Within r2SCAN on HSE06 geometries, the N_O defect in rutile tin dioxide [#136] (charge 0, spin 1/2, about C2v symmetry, nucleus: Sn with 5 O at 2.05 to 2.08 Å and 1 N at 2.11 Å, 2.11 Å from the atom with the most spin, mean of 2 alike) (remark: the isotropic part lacks core polarization) is found to have an isotropic ¹¹⁹Sn hyperfine coupling constant A_iso of 370 MHz and an anisotropic part (A∥ − a)/2 of the ¹¹⁹Sn hyperfine interaction of 10.8 MHz.